DFT results

Within SevenNet-l3i5 (machine-learned potential), tetragonal Ag2 Cu1 Pb1 Se4 in I-4, No. 82 is found to have a lowest Γ-point phonon frequency excluding acoustic modes (imaginary reported as negative) of 26.51 1/cm. orthorhombic Ca1 Mn2 O3 in Cmmm, No. 65 was studied in MACE-MPA-0 (machine-learned potential), where its lowest Γ-point phonon frequency excluding acoustic modes (imaginary reported as negative) equals -111.6 1/cm. Within PBEsol, Nb5Ni2 in I4/mmm is found to have a lowest Γ-point phonon frequency excluding acoustic modes (imaginary reported as negative) of 71.27 1/cm. Within MACE-MPA-0 (machine-learned potential), cubic Ni1 O3 Pb1 in Pm-3m, No. 221 is found to have a lowest Γ-point phonon frequency excluding acoustic modes (imaginary reported as negative) of -110.9 1/cm. 2H-GeC ((0001)-plane biaxial strain: -1.5%) was studied in PBEsol, where its lowest Γ-point phonon frequency excluding acoustic modes (imaginary reported as negative) equals 151.6 1/cm, its one-third of the trace of the high-frequency dielectric tensor equals 7.822, its n_∞ (orientational average) equals 2.797 and its double refraction (n_e − n_o) equals 0.103. tetragonal Au2 In1 Sb1 in P4/mmm, No. 123 was studied in optB88-vdW, where its lowest Γ-point phonon frequency excluding acoustic modes (imaginary reported as negative) equals 22.76 1/cm. Within EAM (force field), tetragonal Au7 Co1 in I4/mmm, No. 139 (remark: not the ground state) is found to have a lowest Γ-point phonon frequency excluding acoustic modes (imaginary reported as negative) of 58.95 1/cm. Within PBEsol, tetragonal Ti2 V1 W3 in P4/mmm, No. 123 is found to have a lowest Γ-point phonon frequency excluding acoustic modes (imaginary reported as negative) of 49.24 1/cm. Within PBEsol, tetragonal Co3 Fe7 Ni3 Pd1 in P4mm, No. 99 is found to have a lowest Γ-point phonon frequency excluding acoustic modes (imaginary reported as negative) of 50.32 1/cm. SrPd2Si2 in P4/nmm was studied in HSE06, where its lowest Γ-point phonon frequency excluding acoustic modes (imaginary reported as negative) equals 78.26 1/cm. Na2PbGe2Te4 in C2/m was studied in SevenNet-0 (machine-learned potential), where its lowest Γ-point phonon frequency excluding acoustic modes (imaginary reported as negative) equals 30.46 1/cm. cubic Al1 F3 in Pm-3m, No. 221 was studied in PBEsol, where its lowest Γ-point phonon frequency excluding acoustic modes (imaginary reported as negative) equals 216.6 1/cm, its one-third of the trace of the high-frequency dielectric tensor equals 1.915, its n_∞ (orientational average) equals 1.384 and its double refraction (n_e − n_o) equals 0.000. When Al1 F3 (R-3c) is measured, the refractive index is 1.385.